Computed values

According to r2SCAN with half a core hole, an O atom (of a hydroxyl; neighbours Ga at 1.85 Å (which has 4 O), In at 2.21 Å (5 O); H at 0.967 Å; 0.97 Å from the defect) at interstitial H (charge +1; as a hydroxyl; nearest metals Ga at 2.5 Å, In at 2.7 Å, Zn at 3.0 Å, In at 3.2 Å and Ga at 3.6 Å) in amorphous InGaZnO4 (cooled at 270 K/ps) (1 eV broadening, energy scale calibrated to ZnO's measured peak) (remark: not checked against measurements; a learned potential made the glass) has a X-ray absorption cross-section σ at O K-edge peak 1 of 3 of 0.97 Mb, an O K-edge absorption cross section at the 2nd of 3 peaks of 1.22 Mb and an absolute height of the 3rd of 3 oxygen K-edge absorption peaks of 1.23 Mb.